Calculated properties

At the r2SCAN+U level, Sr6PuO8 [Fm-3m, cubic] shows a volume of 18 Å3/atom.